DFT results

Within DFT (PBE), Si6CGe5 [P3m1] is found to have a DOS within ~0.4 eV of E_F of 0.079 states/eV per atom.
niobium molybdenum germanide (NbMoGe4) [Pmc21] was studied in DFT-LDA, where its DOS within ~0.4 eV of E_F equals 0.374 states/eV per atom.